First-principles data

PW6B95-D3(BJ)//ωB97X-D3(BJ) run on the product complex of the gas-phase silylation Cu(dmap)2 + Si2H6 → Cu(SiH3)(dmap) + SiH3OCH(CH2N(CH3)2)(CH3), doublet; dmap: 1-dimethylamino-2-propoxide (remark: not checked against measurements) finished: relative enthalpy at 298 K (vs. separated reactants) = -69.4 kJ mol⁻¹
rev-vdW-DF2 run on the reaction MoOCl3* → MoCl3* + O* on Mo(110) precovered with 10.7 H per nm², 1.12 nm² cell (remark: this method missed its lab check on clean surfaces' barriers; it may split as it lands) finished: activation barrier relative to the adsorbed reactant = 0.38 eV